Simulation summary

amorphous In-Ga mixed oxide with a molar In-to-Ga ratio of 1:5, O atom (bonded to 3 Ga; 3.17 Å from the defect) at an O vacancy (charge 0; the missing O was bonded to 3 Ga; nearest metals Ga at 1.5 Å, Ga at 1.8 Å, Ga at 2.1 Å, Ga at 3.2 Å and Ga at 3.5 Å) / HSE06 on r2SCAN geometries (remark: such values missed their lab check; a learned potential made the glass) / quadrupole coupling C_Q of ¹⁷O 3.92 MHz
amorphous In-Zn mixed oxide with a molar In-to-Zn ratio of 5:1, O atom (bonded to 3 In and 1 Zn at 1.99 to 2.27 Å), undefected host, quenched structure no. 2 / HSE06 on r2SCAN geometries (remark: such values missed their lab check; a learned potential made the glass) / quadrupole coupling C_Q of ¹⁷O 2.25 MHz